* reaction Ti(N(CH3)2)(NH3)* → Ti(N(CH3)2)(NH2)* + H* on N/Ti-terminated TiN(100): optB88-vdW//rev-vdW-DF2 (remark: this method puts whole depositions too far uphill) energy of reaction with all species adsorbed separately -0.90 eV
* aqueous-phase Si–N bond scission by HF + H3O⁺ in the SiCN model cluster Si(CH3)3-NHSiH3, extra explicit H2O: 3, etchant: 1 mol/L, preassociated, pathway: direct, no adduct: ωB97M-V/C-PCM//B3LYP-D4 (remark: this method missed its lab check; ωB97M-V's Si-N barriers are far below those from measured etch rates) activation free energy at 25 °C (largest rise from the reactants or any earlier minimum) 37.4 kJ mol⁻¹, log10(k_Eyring/s⁻¹) per bond at 25 °C with 1 mol/L pre-associated etchant 6.2
* amorphous SiO2 with 4.1 OH per nm², reaction Mo(cht)(CO)3 → Mo(cht)(CO)2* + CO (Mo(cht)(CO)3 = tricarbonyl(cycloheptatriene)molybdenum) at a full inhibitor layer of acetic acid (bound by AcOH + OH* → C2H3O2* + H2O; 3.4 per nm²), less one molecule per cell,, 1.45 nm² cell, gas at 10 Pa: transition-state theory on r²SCAN+rVV10 (remark: not checked against measurements; from a constrained structure, not a true saddle; one patch of a glass that a learned potential made; the slab has a lower form; with estimated vibrations) log10 of the pre-exponential factor for the reaction from the adsorbed state in s⁻¹ at 250 °C 12.8, log10(k/s⁻¹) from the adsorbed state at 250 °C -8.0
* diamond cubic Si in Fd-3m, As on Si's site next to interstitial Cl, in its lowest form at each charge: DD-r²SCAN minimum principal component of the elastic dipole tensor for q = 0 (positive = expansive) 3.9 eV, second-largest principal component of the elastic dipole tensor for charge state 0 (positive if the defect expands the lattice) 5.5 eV, maximum eigenvalue of the elastic dipole tensor Pij for q = 0 (positive = expansive) 30.4 eV
* unsupported (110) nanosheet comprising 6 cationic layers of t-HfO2 (P42/nmc), 3.6 × 3.6 × 5.2 Å cell setting, -1.5% equibiaxial strain, adsorbate-free: LDA on r²SCAN+rVV10 geometries (remark: not checked against measurements; it may have no barrier to the lower form; only metastable) E_surf (mean of both faces, relative to the equally strained crystal) 2.17 J/m2, E_rel (ref. bulk m-phase, P21/c, at zero strain) 677.5 meV per cation, size of the vacuum-level shift from one face to the other 0.00 eV
* reaction Ir(C2H4)2(Cp)* + H* → Ir(C2H4)2* + CpH* on Al/Ir-terminated IrAl(110): RPBE//rev-vdW-DF2 (remark: this method puts whole depositions too far uphill) energy of reaction with all species adsorbed separately -1.35 eV
* aqueous-phase peroxyacetic acid oxidation of the Si-H bond in a Si(GeH3)(SiH3)(OH)-H cluster representing SiGe, stepwise oxidative pathway, 1 M etchant, 3 added explicit waters: PBE0-D3(BJ)/SMD//B3LYP-D4 (remark: this method missed its lab check) activation free energy at 25 °C (largest rise from the reactants or any earlier minimum) 86.1 kJ mol⁻¹, log10(k_Eyring/s⁻¹) per bond at 25 °C with 1 mol/L etchant -2.3
* monoclinic (P21/c) HfO2 with Cr on 12.5% of the cation sites and compensating vacancies on 3.12% of the O sites, stress-free, one quasi-random Hf28Cr4O62 cell: r²SCAN+rVV10 (remark: not checked against measurements) average ion-clamped dielectric constant ε∞ 4.65
* substitutional V on the W site next to a vacancy of Se in a freestanding 2H-WSe2 monolayer: r²SCAN+rVV10 (remark: such values missed their lab check) (0/+1) charge transition level above the VBM -0.25 eV, (0/+1) charge transition level below the CBM 1.96 eV, defect level ε(+1/0) with respect to the vacuum level -5.60 eV, (-1/0) charge transition level above the VBM 0.49 eV, (-1/0) charge transition level below the CBM 1.21 eV, defect level ε(0/-1) with respect to the vacuum level -4.86 eV
* dissociation of adsorbed C2H5 into adsorbed CH3CH and adsorbed H on the Si-terminated (021) surface of C49-TiSi2 (indexed with a < c < b): rev-vdW-DF2 (remark: not checked against measurements) energy of reaction with all species adsorbed separately 0.48 eV
* antipolar orthorhombic ZrO2 (Pbca) with 12.5 cat.% La, 6.25 cat.% Ce and charge-compensating oxygen vacancies (3.12% of O sites), fully relaxed Zr26La4Ce2O62 supercell, one special quasi-random structure: r²SCAN+rVV10 (remark: the antipolar phase is strongly distorted) effective coordination number of oxygen 3.3, mean bond distance of O to its bonded neighbours 2.174 angstrom
* reaction Rh(Me-amd)(CO)* → Rh(CO)* + Me-amd* on Al/Rh-terminated RhAl(110), Me-amd: N,N'-dimethylacetamidinate: r²SCAN+rVV10//rev-vdW-DF2 (remark: the same calculation in rev-vdW-DF2 missed its lab check; the top lies below the separated reactants or products) transition-state energy relative to the adsorbed reactant 0.30 eV
* Fe dopant on the Ga sublattice at the (10-10)-plane 180° domain wall in wurtzite GaN, IDB*-type inversion domain wall (zigzag), defect in the 0 charge state, areal defect density 1/99 Å⁻²: HSE06 on r²SCAN+rVV10 geometries (remark: not checked against measurements) defect binding energy at the domain wall, where positive values favour binding 0.067 eV, magnitude of the defect energy difference between the two domains 0.000 eV
* threefold-coordinated Si with back bonds to one Ge, one O and one Si near the interface of HfO2/SiO2 on Si-strained Si0.75Ge0.25(001), 0.6 Å into the Si0.75Ge0.25 from interface 1, the upper (001) face of Si0.75Ge0.25 against SiO2, total charge 0, reaction: Si-H → bare Si + H on a nearby anion: r²SCAN + transition-state theory with a kT/h prefactor (remark: one path at one site in one model; the products have a lower arrangement; the same calculation in HSE06 missed its lab check) log10 of the ZPE-corrected reverse rate constant in s⁻¹ at 125 °C 11.0, log10 of the ZPE-corrected reverse rate constant in s⁻¹ at 400 °C 12.0
* wurtzite aluminum nitride, As-for-Al substitution, charge -2, atom: As with 3 N at 2.02 to 2.50 Å, part of the defect: r²SCAN ΔSCF (remark: such values missed their lab check) As 3d BE shift referenced to the arsenic-on-aluminum defect with charge +2 -5.76 eV, initial-state component of the As 3d XPS chemical shift, referenced to arsenic substituting for aluminum in the +2 charge state -5.80 eV, final-state component of the As 3d CLS (vs. As_Al with q = +2) 0.04 eV
* hydroxylated (111) surface of bixbyite-type In2O3, bearing 3.4 bridging OH groups per square nanometre, reaction O-H* + In(NMe2)3 → O-In(NMe2)2* + HNMe2 (first ligand exchange), 1.78 nm² surface cell: r²SCAN+rVV10 (remark: not checked against measurements; the path is probably at a poor site) reaction energy with both reactants and products at infinite separation -2.20 eV, ΔE_rxn from the separated reactants to the adsorbed products, prior to desorption -2.97 eV, ΔE_des of the gaseous product 0.77 eV
* N on O's site in amorphous In-Ga-Zn oxide (In:Ga:Zn = 1:1:2), charge +1, as N bonded to an O, with O bonded to Zn at 1.99 Å, In at 2.36 Å, and N bonded to Zn at 1.94 Å, Ga at 1.95 Å, Zn at 1.98 Å: DFT (r2SCAN) (remark: a learned potential made the glass; the holes would rather be in the valence band) bond length d(O-N) 1.537 angstrom, highest harmonic wavenumber of the defect with the host atoms frozen 722 cm^-1, Bader charge q_Bader of that O -0.89 e, Bader charge q_Bader of that N -0.90 e
* the gas-phase dissociation c-C4HF7 → c-C4F7 + H, parent molecule: heptafluorocyclobutane: r²SCAN-D4//ωB97X-D3(BJ) (remark: not checked against measurements) dissociation energy at 0 K 3.95 eV
* Al(CH3CH(CH2)CH3)3Br* decomposition to Al(CH3CH(CH2)CH3)3* + Br* on the Al termination of Al3Ti(110): harmonic transition-state theory on rev-vdW-DF2 (remark: this method missed its lab check on barriers) log10 of the forward rate constant in s⁻¹ at 200 °C 8.0, log10 of the forward rate constant in s⁻¹ at 300 °C 8.9, log10 of the forward rate constant in s⁻¹ at 400 °C 9.6, lg(k_rev/s⁻¹) at 300 °C, site-normalised, unit coverages 9.3
* CH3CCH adsorbed on Mo(321): RPBE//rev-vdW-DF2 (remark: the same calculation in rev-vdW-DF2 missed its lab check) adsorption energy E_ads (negative = bound) -2.83 eV, formation energy referenced to gas-phase CH4 and H2 2.14 eV
* iridium (Ir) in Fm-3m, substitutional Si (Ir site) at the 1/2⟨110⟩ dislocation of edge character, slip vector 1/2⟨110⟩ on (111), line sense along ⟨112⟩, one defect per 9.4 Å of dislocation length: DFT (PBEsol) (remark: the same calculation in r2SCAN missed its lab check in other metals) defect–dislocation binding energy, positive for attraction 0.92 eV
* gaseous RuCpEt(CO)⁻, doublet, rearranged, anion of: carbonyl(cyclopentadienyl)(ethyl)ruthenium: ωB97X-D3(BJ) zero-point energy correction 4.238 eV
* Nb(NH2)4 → Nb(NH2)3 + NH2 (gas phase): r²SCAN-D4//ωB97X-D3(BJ) (remark: not checked against measurements) dissociation energy at 0 K 3.81 eV
* HF adsorption complex on clean W(110), undissociated, 0.88 molecules/nm²: rev-vdW-DF2 (remark: the same calculation in r2SCAN+rVV10 missed its lab check; at best metastable, as a reacted form is lower in r2SCAN+rVV10) adsorption energy (negative if bound) -0.31 eV